DFT results

| Crystal | Symmetry | Method | Surface energy per unit area [J/m^2] |
|---|---|---|---|
| orthorhombic barium copper silicide BaCuSi(201) | Pnma, no. 62 | DFT (r2SCAN) | 0.71 |
| monoclinic Ta$_{3}$O$_{6}$N(110) | Cc, no. 9 | r2SCAN+rVV10 | 1.39 |